Simulation summary

Within DFT (r2SCAN), Al4SiC4 [P63mc] (element: C) is found to have a mean screening shift of C 1s of -0.40 eV.